Simulation summary

## the reaction HI* → H* + I* on Rh(111) precovered with 1.3 hfac per nm², 1.57 nm² cell, hfac: hexafluoroacetylacetonate
rev-vdW-DF2 results
remark: the saddle is mainly another motion than the bond's breaking
I-H distance in the transition state (breaking bond): 1.71 Å
magnitude of the transition state's imaginary frequency (rigid slab): 455 cm-1
net Bader charge on the adsorbate in the transition state: 0.33 e
zero-point correction to the forward barrier: -0.04 eV